First-principles data

Formula; Symmetry; Method; Formation energy [eV/atom]
Y8Pd2Zn; C2/m; r²SCAN; -0.38
Zr2FeRh; P4/mmm; r²SCAN; -0.47
TlCuPaS3; Cmcm; r²SCAN; -1.22
LiTaIrGa; F-43m; r²SCAN; -0.66
KUS3; Pm-3m; r²SCAN+rVV10; -1.59
SrIr4Bi12; Im-3; r²SCAN+rVV10; -0.17
Au2ZnAl; P4mm; r²SCAN; -0.31
Y2PdGe3; Fmmm; r²SCAN; -0.89